formula, case, theory, remark, "annealed-surface reaction energy, separated reactants to adsorbed products [eV]"
(2×2) oxygen-covered Ru(0001) surface (¼ ML in threefold hcp sites), "reaction Ru(EtCp)2 → C14H17Ru* + H* (by C-H scission, on the surface's metal atoms; Ru(EtCp)2 = bis(ethylcyclopentadienyl)ruthenium), 1.01 nm² supercell", RPBE//r2SCAN+rVV10, not checked against measurements, 1.06